DFT results

Task: estimate the r2SCAN+D3(BJ) result for Zr3Sr2O8 (C2/m).
Answer: mean electron mass 1.28 m_e

Task: estimate the HSE06 result for Ag4CuAuN2Te8 (P-4).
Answer: computed band gap 0.0 eV

Task: estimate the HSE06 result for the C40 tantalum digermanide(11-20) surface (thickness t = 9.1 Å) (remark: doubtful).
Answer: density of states within about 0.2 eV of the Fermi level 0.234 states/eV per atom

Q: What does r²SCAN give for the GaInLa2(110) surface (Fm-3m) (thickness t = 16.2 Å)?
A: The mean distance to the nearest neighbour is 3.315 Å, the distance between the film's outermost nuclei is 13.97 Å and the shortest distance between two atoms is 3.301 Å.

Task: estimate the r2SCAN+D3(BJ)-ATM result for the Ga2TiHf2(100) surface (P4/mbm) (thickness t = 10.4 Å) (remark: doubtful: it includes the strain energy of another functional's geometry).
Answer: surface energy 2.5 J/m2

Q: What does HSE06 give for a neutral Ca-on-Au antisite in Au4Ca3Sr (P4/mmm) (calculated in a cell of 32 atoms)?
A: The density of states within about 0.4 eV of the Fermi level is 0.556 states/eV per atom.

Task: estimate the HSE06 result for Ge substituting for O in 2H-BaNiO3 (P63/mmc) (1 in 18).
Answer: computed widest gap near the Fermi level 1.199 eV, computed gap between filled and empty levels 1.199 eV, net spin moment of the cell 2 μB and largest spin moment on one atom 0.869 μB

Q: What does HISS give for the (001) surface of V11Fe (Immm) (6.2 Å film)?
A: The computed band gap is 0.0 eV.